DFT results

formula  system  functional  calculated band gap [eV]
Cr3N2  (0001) film, about 7 Å thick, with O for the outermost N  HSE03  0.00